r²SCAN+rVV10 run on non-crystalline SiO2 with 4.1 surface OH groups per square nanometer, tetrakis(dimethylamido)hafnium adsorbed on a full inhibitor layer of butanoic acid (bound by nPrCOOH + OH* → C4H7O2* + H2O; 3.4 per nm²), less one molecule per cell,, slab cell with a surface area of 1.45 nm² (remark: one patch of a glass that a learned potential made; the slab has a lower form) finished: shortest N–H distance between the molecule and the surface (N in the molecule, H in the surface) = 1.58 Å, closest Hf···O contact, Hf of the molecule to O of an inhibitor = 2.43 Å, height of the precursor's Hf relative to the undisturbed layer's topmost non-H atom = -1.6 Å, net molecular charge in the adsorbed state (Bader partitioning) = 0.12 e